Compound & Case & Functional & Remark & Result \\
\hline
clean Cu(111) & MoCl5 adsorbed on a full inhibitor layer of acetylacetone (enol) (bound by Hacac → C5H7O2* + ½ H2; 2.7 per nm²), 1.48 nm² cell & r²SCAN+rVV10 & the inhibitors move aside, over an unknown barrier & minimum interatomic distance between Cl of the adsorbed molecule and Cu of the substrate surface 2.40 angstrom; minimum interatomic distance between Mo of the adsorbed molecule and Cu of the substrate surface 2.72 angstrom; vertical distance of the precursor's Mo above the undisturbed layer's highest heavy atom -1.3 angstrom; net Bader charge of the adsorbed molecule -1.53 e \\
gaseous ZrMeF2 & name: difluoro(methyl)zirconium & ωB97M-V//ωB97X-D3(BJ) & not checked against measurements & vertical IE 7.56 eV; adiabatic ionization potential 7.25 eV; electron affinity (vertical) 0.71 eV; adiabatic electron affinity (AEA) 0.80 eV; VDE of the anion 0.83 eV \\